We ran the RPA on the spins' coupling (on r²SCAN+U's orbitals) on wurtzite manganous oxide (u: 7.0) and found that its lead of parallel spins by the RPA is -123 meV per magnetic atom and its coupling across one anion by the RPA is -15.4 meV.
We ran the RPA on the spins' coupling (on r²SCAN+U's orbitals) on Mg2CrWO6 (P1) and found that its lead of parallel spins by the RPA is -21 meV per magnetic atom and its coupling across one anion by the RPA is -7.0 meV.
When F2FeNbNiO4 (Pm) is calculated with the RPA on the spins' coupling (on r²SCAN+U's orbitals), the lead of parallel spins by the RPA is -37 meV per magnetic atom.
When ordered Sr0.25Ca0.75CrO2 (P4/mmm) is calculated with the RPA on the spins' coupling (on r²SCAN+U's orbitals), the lead of parallel spins by the RPA is -333 meV per magnetic atom.